Compound; Space group; System; Method; Remark; Result
interstitial H near the interface of HfO2/SiO2 on Si(110); -; 1.7 Å into the amorphous HfO2 from interface 3, the second interface of SiO2 with HfO2, bonded to 1 O at charge +1, bonded to 2 Hf at charge -1; DFT-r2SCAN; "one site in one model; the same calculation in HSE06 missed its lab check"; U_eff (q = 0) -3.96 eV
amorphous InGaZnO4; -; O atom (bonded to 2 In, 1 Ga and 1 Zn at 1.87 to 2.24 Å), defect-free, quenched sample 2; HSE06 on r2SCAN geometries; "such values missed their lab check; a learned potential made the glass"; nuclear quadrupole coupling constant C_Q of ¹⁷O 2.34 MHz
Cl-covered (8.6 atoms/nm²), Al/Sc-terminated Al3Sc(111) surface with one H adatom added; -; 1.16 nm² cell; r2SCAN+rVV10//rev-vdW-DF2; the same calculation in rev-vdW-DF2 missed its lab check on clean surfaces; "E_f [reference species: H2(g)] -0.38 eV; change in adsorption energy relative to the clean surface (positive = weaker binding) 0.12 eV"
process CH3C(O)OOH + SiF(GeH3)3 → CH3COOH + SiF(GeH3)2(OGeH3) in the aqueous phase; -; undissociated molecules at 1 mol/L in pure water, no explicit solvent; PBE0-D3(BJ)/SMD//B3LYP-D4; checked against only a few measurements; ΔG_rxn at 25 °C -427.3 kJ/mol
ferroelectric LiNbO3; R3c, #161; interstitial molybdenum; DFT-HSE06; the guest may have taken a host atom's site; "Mo–O nearest-neighbour bond length for charge +6 1.80 Å; Mo–O nearest-neighbour bond length for charge +5 1.80 Å; Mo–O nearest-neighbour bond length for charge +4 1.94 Å; Mo–O nearest-neighbour bond length for charge +3 2.09 Å"
electron-impact dissociative attachment of YCl2Br gas forming YCl2 and Br⁻; -; -; PBE0-D3(BJ)//ωB97X-D3(BJ); not checked against measurements; thermochemical reaction threshold ΔE(0 K) 1.34 eV
bcc Li; -; -; DFT-r2SCAN; not checked against measurements; "Li s-orbital share of the PDOS at EF 72 %; Li p-orbital share of the PDOS at EF 28 %"
gas-phase electron-impact dissociative ionization e + TaCl5(C2H4) → TaCl5⁺ + C2H4 + 2e; -; -; ωB97M-V//ωB97X-D3(BJ); not checked against measurements; thermochemical reaction threshold ΔE(0 K) 10.61 eV
sixth transition state in the aqueous cleavage of the Si-N bond of Si(OSiH3)2(NH2)-NHSiH3 (a cluster model of silicon oxynitride) by F⁻; -; "3 further explicit waters, etchant at 1 mol/L, associative path; at this point: Si-N breaks"; B3LYP-D4/C-PCM; -; "Si–N distance to the leaving group 2.529 Å; absolute value of the imaginary frequency 102 cm⁻¹"
a-SiO2 slab with 4.1 surface OH per nm²; -; "reaction O-H* + HfCp2Me2 → O-Hf(C5H5)2Me* + CH4 (HfCp2Me2 = bis(cyclopentadienyl)dimethylhafnium) at a full inhibitor layer of (dimethylamino)trimethylsilane (bound by SiMe3(NMe2) + H* → SiC3H9* + C2H7N; 2.8 per nm²), less one molecule per cell,, 1.45 nm² cell"; r2SCAN+rVV10; "not checked against measurements; one patch of a glass that a learned potential made; the slab has a lower form"; "transition-state energy relative to the separated reactants 0.25 eV; activation barrier relative to the adsorbed state 1.03 eV; shift of the transition-state energy by the inhibitor, inhibited less uninhibited surface, each at its best site 0.99 eV; ΔE, separated reactants → adsorbed products -1.69 eV; net reaction energy with reactants and products at infinite separation -1.65 eV"
Ruddlesden-Popper phase Sr3Ti2O7; -; (001) film clamped to the lattice of LaNiO3, space group Ccce, the ideal Ruddlesden-Popper cell's axes a ≤ b; DFT (LDA); not checked against measurements; "unit-cell edge length a 3.759 Å; b 3.759 Å; unit-cell dimension c 20.480 Å; cell volume per formula unit 144.67 Å^3; average bond angle at the anions bridging octahedra 169.0 °"
aqueous equilibrium C10H13N2O8³⁻ ⇌ C10H12N2O8⁴⁻ + H⁺; -; ligand, in any protonation state: ethylenediaminetetraacetate; r2SCAN-D4/SMD//B3LYP-D4 with 12 explicit outer waters; the method's mean absolute error on like measurements is 2.0 log units; ionisation constant pKa at 25 °C 17.4
the reaction HCHO* → HCO* + H* on Mo/N-terminated β-Mo2N(001); -; -; optB88-vdW//rev-vdW-DF2; not checked against measurements; ΔE of reaction with adsorbates at infinite separation -0.03 eV
H_i in a-In-Ga-Zn-O (In:Ga:Zn = 2:1:1); -; 171-atom sample no. 3; DFT-r2SCAN; "a learned potential made the glass; the activation energy is too high, to judge by measurements"; percolation barrier for migration, referenced to the deepest site, charge +1 1.49 eV
free-standing (110) film of 11 cation layers cut from zinc blende (F-43m) ZnO; -; indexed on a 4.5 × 4.5 × 4.5 Å cell, bare; r2SCAN+rVV10; not checked against measurements; "ECN of cation layer 1 from each surface, averaged over the two sides 2.9; ECN of cation layer 2 from each surface, averaged over the two sides 4.0; ECN of cation layer 3 from each surface, averaged over the two sides 4.0; ECN of cation layer 4 from each surface, averaged over the two sides 4.0; ECN of cation layer 5 from each surface, averaged over the two sides 4.0; ECN of cation layer 6 from each surface, averaged over the two sides 4.0"
SiMe3(OEt) adsorbed on hydroxylated monoclinic HfO2(-111), with 2.3 terminal OH and 2.3 bridging OH per nm²; -; coverage 0.76 per nm², intact; RPBE-D3//r2SCAN+rVV10; not checked against measurements; Ead (negative values indicate attraction to the surface) -1.08 eV
H loss from cyclo[C(CH)CHCHCHCH]* to the surface, giving cyclo[C(C)CHCHCHCH]* + H*, on Ir(211); -; -; harmonic transition-state theory on r2SCAN+rVV10//rev-vdW-DF2; the same calculation in rev-vdW-DF2 missed its lab check on barriers; "log10 of the rate constant of the forward reaction in s⁻¹ at 200 °C 10.8; log10 of the rate constant of the forward reaction in s⁻¹ at 300 °C 11.2; log10 of the rate constant of the forward reaction in s⁻¹ at 400 °C 11.5; log10 of the reverse rate coefficient in s⁻¹ per surface site at 300 °C, for unit coverages of the reacting species 4.5"
an O vacancy with added 2 H near the interface of amorphous HfO2 on amorphous InGa3Zn2O8; -; 0.2 Å into the amorphous HfO2 from interface 1; HISS; "one site in one model; includes a wider rearrangement of the stack; a lower structure may be missing; the passivant doesn't stay bonded at the defect; not checked against measurements"; "binding energy of 2 H relative to free atoms (positive = bound), with the Fermi level at the valence band maximum of amorphous InGa3Zn2O8 12.17 eV; energy released on binding 2 free H atoms, for EF at mid-gap of amorphous InGa3Zn2O8 8.36 eV; binding energy against dissociation into 2 free H atoms (positive = bound), at EF = EC of amorphous InGa3Zn2O8 4.55 eV"
Si2ON2; Cmc21; interstitial Ta; G₀W₀@r2SCAN + r2SCAN relaxation energies; "a lower state may be missing; spin-orbit coupling matters here, and is left out; less sure for a partly filled d or f shell; the host's gap may be too narrow; not converged with the cell's size; not checked against measurements"; "acceptor level (0/−1) above Ev 5.07 eV; double acceptor level (−1/−2) above Ev 6.17 eV"
the reaction TiI4* + H* → TiI3* + HI* on Al-terminated Al3Ti(110); -; -; optB88-vdW//rev-vdW-DF2; this method puts whole depositions too far uphill; ΔE of reaction with adsorbates at infinite separation 1.36 eV
gas-phase dissociative electron attachment e⁻ + 4-FC6H4NH2 → C6H5FN⁻ (SMILES [NH]c1ccc(F)cc1) + H; -; parent molecule: 4-fluoroaniline; ωB97M-V//ωB97X-D3(BJ); not checked against measurements; thermochemical reaction threshold ΔE(0 K) 2.26 eV
step c-[CH2CH2CH2CH2CH2CH2](ad) → c-[CH2CH2CH2CH2CH2CH](ad) + H(ad) on the Si-terminated (112) facet of tetragonal-phase MoSi2; -; -; harmonic transition-state theory on RPBE//rev-vdW-DF2; -; "log10 of the reverse rate coefficient in s⁻¹ per surface site at 300 °C, for unit coverages of the reacting species -3.4; log10 of the reactive sticking coefficient at 300 °C -17.0"
isolated slab with 6 metal-atom layers built from bulk P21/c HfO2 in the (001) orientation; -; 2×1 cell, bare, doped with 1 Al for Hf and 1 interstitial H per 53 Å² cell, dopants in the outermost cation layer; PBEsol on r2SCAN+rVV10 geometries; not checked against measurements; "solution energy (corundum and H2O consumed, monoclinic HfO2 formed) -1.293 eV per Al; doping-induced change in the vacuum level difference (dopant-side surface minus opposite surface) -0.12 eV"
hydrogen-terminated silicon (111) surface with a single hydrogen atom on every outermost silicon atom; -; ordered monolayer of the alkene C14H12 (Si-H* + R-CH=CH2 → Si-CH2CH2R*, R = biphenyl-4-yl), 5.21 molecules per nm², 2 per cell; rev-vdW-DF2; "this kind of calculation missed its lab check; such changes were mostly too negative"; surface-dipole contribution to the work function change on coating (vacuum-level step, no band bending) -0.69 eV
clean Si(001)-2×1, with one Ga atom in the nearest like top site that isn't bonded to the site; -; reaction SiH3CH3(g) → SiH2CH3* + H* (dissociative adsorption) at the two atoms of one dimer (bare Si and bare Si), 2.36 nm² cell; RPBE//r2SCAN+rVV10; r2SCAN+rVV10 missed its lab check on barriers; "Ea from the adsorbed state 0.33 eV; transition-state energy relative to the separated reactants 0.32 eV; energy barrier of the reverse step 1.96 eV"
amorphous In-Ga-Zn oxide (In:Ga:Zn = 3:1:2); -; "O atom (neighbours Ga at 1.90 Å (which has 4 O), Zn at 2.11 Å (4 O), In at 2.25 Å (5 O), In at 2.26 Å (6 O); 2.52 Å from the defect) at an O vacancy holding one H (charge -1; as H on metal; the missing O was bonded to 2 In, 1 Ga and 1 Zn; nearest metals Zn at 1.9 Å, Ga at 2.0 Å, In at 2.1 Å, In at 2.4 Å and Ga at 3.4 Å)"; LAK ΔSCF on r2SCAN geometries; "not checked against measurements; a learned potential made the glass; it may ionize in a larger cell; metals trap two of the electrons, and in HSE06 such forms are almost never as stable as charge +1; without the cell's charged background, about 0.2 eV higher per unit of positive charge"; EB(O 1s) − ⟨EB(O 1s, defect-free film)⟩ 0.71 eV
Ruddlesden-Popper phase Sr3Ti2O7; -; (001) film at -3% biaxial strain, space group Ccce, the ideal Ruddlesden-Popper cell's axes a ≤ b, single domain at 0 K and fixed strain; DFT-PBEsol; the same calculation in r2SCAN+rVV10 missed its lab check; "relative permittivity normal to the film between −1 and +1 MV/cm 40.5; P_ind normal to the film (E = 1 MV/cm) 3.50 μC/cm2; stored energy density at an out-of-plane field of 1 MV/cm 1.76 J/cm³"
aqueous cleavage of the Si-O bond of Si(OH)2-O in the ring Si(OH)2O(Si(OH)2O) (a cluster model of strained SiO2) by acid hydrolysis with H3O⁺; -; 3 further explicit waters, etchant at 1 mol/L, associative path; ωB97M-V/C-PCM//B3LYP-D4; "this method missed its lab check; the change with temperature is unreliable; the vibrations don't confirm a saddle; probably too high, as the hydronium must stay beside the bond"; "lg(k/s⁻¹) per bond from Eyring theory at 80 °C and c(etchant) = 1 mol/L 3.3; lg(k/s⁻¹) per bond from Eyring theory at 160 °C and c(etchant) = 1 mol/L 3.3"
gaseous AgCl(C2Me2); -; C2Me2: 2-butyne; PBE0-D3(BJ); -; "Ag-Cl bond distance, center to ligand 2.278 Å; Ag-C bond distance, center to ligand 2.257 Å; IAO net atomic charge on the central silver atom 0.62 e; QTAIM charge on the central Ag 0.47 e"
m-phase Hf0.5Zr0.5O2 (P21/c), Mo dopant at 12.5% of cation sites, compensating cation vacancies at 6.25% of cation sites; -; stress-free, one quasi-random Zr14Hf12Mo4O64 cell; r2SCAN+rVV10; -; "Born effective charge Z* of Mo (average) 5.94 e; Born effective charge Z* of Hf (average) 5.33 e; Born effective charge Z* of Zr (average) 5.34 e; Born effective charge Z* of O (average) -2.54 e"
MoF6 on clean Ta-terminated θ-TaN(0001); -; coverage 1.12 per nm², reacted: split into MoF4 (on Ta) and 2 × F (on Ta), 2 Mo-F bonds opened; rev-vdW-DF2; "the same calculation in r2SCAN+rVV10 missed its lab check; the surface is metastable, as it has a lower form; other products may be lower"; reactive adsorption energy relative to the gas-phase molecule (negative = exothermic) -6.41 eV
N-decorated O vacancy near the interface of amorphous Al2O3 on amorphous InGa3Zn2O8; -; 0.3 Å into the amorphous InGa3Zn2O8 from interface 1; DFT-HSE06; "one site in one model; a metastable level; the glass itself may hold the carrier; this method missed its lab check"; ε(+1/0) − E_VBM, a-InGa3Zn2O8 2.17 eV